Computed values

Compound  System  Method  Remark  Result
β-trisilicon tetranitride  Ge–Ge complex (Ge_{Si}–Ge_{Si}), M_tot = 1 μ_B at q = -1, M_tot = 0 μ_B at q = -2, metastable state at q = -1  HSE06 + one-dimensional multiphonon theory  it has rearranged away from the named sites; one charge is never the lowest (negative U); from an extrapolated curve; other routes probably dominate; such values missed their lab check badly, and real capture can be far faster  σp(T = 300 K) for direct multiphonon capture of a hole at a defect of charge -2 1.2e-21 cm²; σp(T = 150 K) for direct multiphonon capture of a hole at a defect of charge -2 4.6e-22 cm²; σp(T = 450 K) for direct multiphonon capture of a hole at a defect of charge -2 4.4e-21 cm²; hole capture coefficient Cp at room temperature by direct multiphonon capture, initial charge state -2 1.4e-14 cm³/s; Ea(σp) near 300 K, q = -2 before capture 0.06 eV
the reaction Ni(CH2CHCH2)(Cp)* → Ni(cyclo[CCHCHCHCH])(CH2CHCH2)* + H* on Ni/Si-terminated NiSi(111) precovered with 2.6 H per nm²  1.16 nm² cell  rev-vdW-DF2  the layer rearranges into a higher form than its reference, and a lower one may exist  r(C···H) of the scissile bond in the transition structure 1.42 Å; magnitude of the imaginary vibrational wavenumber at the saddle point, slab kept rigid 858 1/cm; net atomic Bader charges summed over the adsorbate in the transition state -0.50 e; ΔZPE‡ (forward) -0.19 eV
a-Ga-Zn-O (cation ratio Ga:Zn = 1:2)  Zn atom (neighbours O at 1.94, 1.95, 1.97 and 2.05 Å; nearest metal Zn at 2.74 Å), melt-quench model no. 5, without defects  DFT (r2SCAN)  not checked against measurements; a learned potential made the glass  Zn 1s binding energy shift in the initial-state approximation, relative to the Zn mean in the pristine film 0.27 eV
capacitor at V = 0 (film: wurtzite Al0.67Sc0.33N (0001), both electrodes: TiN (111) with Ti termination)  8 cation planes thick, ordered alloy with zigzag chains of the rarer cation, rock-salt TiN strained to fit the film, abrupt single-domain model, with Al in place of all the outermost cations at its top interface, polarized toward the top interface  RPBE on r2SCAN+rVV10 geometries  the same calculation in HSE06 missed its lab check; the electrode is strained by up to 5.6%  conduction-band offset from the electrode Fermi level (P away from the interface) 0.51 eV; EC − EF at the interface that the polarisation points towards 1.52 eV; hole SBH at the interface on the tail side of the polarization vector 2.48 eV; hole injection barrier at the electrode to which the polarization points 1.47 eV
bilayer of MoSiGeN4 (N-Ge-N-Mo-N-Si-N from the bottom) on WSi2N4 in AbBcBbA BcCaCcB stacking  sites labeled bottom to top, uppercase for anions and lowercase for cations, strained to the same lattice parameter  DFT-LDA  not checked against measurements  valence band edge Ev relative to the vacuum above the top surface -4.561 eV; conduction-band minimum (CBM) measured from the upper-surface vacuum level -3.935 eV
one B atom on free-standing monolayer 1H-WS2 with two S vacancies, one in each face and as close as they can be  -  transition-state theory on RPBE-D3(0) on r2SCAN+rVV10 geometries  not checked against measurements; bonds of the sheet break open; only between two bound sites, not for getting free; leaving the opening costs more; rough, by a factor of ten or more; no tunnelling  lg(k_cross/s⁻¹) for the barrier through the sheet (from the landing site, 25 °C) -1.0; lg(k_cross/s⁻¹) for the barrier through the sheet (from the landing site, 400 °C) 6.8
anatase TiO2(001) hydroxylated to 4.7 terminal OH groups/nm²  N atom (in C7H11NTi; bonded to 2 C and Ti) of the adsorbed product of the step O-H* + O-Ti(C5H5)(NMe2)2* → (O)2Ti(C5H5)(NMe2)* + HNMe2 (earlier: TiCp(NMe2)3 binds at O-H and loses NMe2 as HNMe2), adsorption density 0.78 nm⁻²  PBEsol ΔSCF on r2SCAN+rVV10 geometries  not checked against measurements; the real surface's full reconstruction is left out; the product may have lower forms  core-level N 1s binding-energy shift (relative to N bonded to 2 C and Ti in gaseous TiCp(NMe2)3) 0.11 eV
hydroxylated m-HfO2(001) (7.6 μ-OH per nm²)  band of the antisymmetric Hf-O stretch of O bonded to two Hf and Mo (mixed with the skeletal bend at Mo bonded to Cl and five O; skeletal bend at Hf bonded to seven O; one mode per cell) at the reacting site after the step O-H* + MoO2Cl2 → O-MoO2Cl* + HCl, in-plane cell area of 1.1 nm²  r2SCAN+rVV10  such values missed their lab check in r2SCAN+rVV10; the product may have lower forms; less sure, as it couples to atoms that were held  harmonic vibrational frequency 656 1/cm; harmonic wavenumber with deuterium substituted for hydrogen 666 1/cm